Simulation summary

## CoSi2, close-packed step with a triangular microfacet (type B) between (111) terraces, CaF2-type, no reconstruction, vicinal (553) with 14.1 Å wide terraces ending in a complete Si-Co-Si trilayer, step one trilayer high, lowest-energy edge (PBEsol, mid-range μ), stoichiometric, minimum edge CN = 6 on Co
PBEsol results
relaxation-induced lowering of the step energy E_step per repeat unit along the edge: 27 meV
number of extra broken bonds per step period relative to the terraces (2.76 Å cutoff): 1.33
repeat distance along the step: 3.76 Å
height of the surface step: 3.07 Å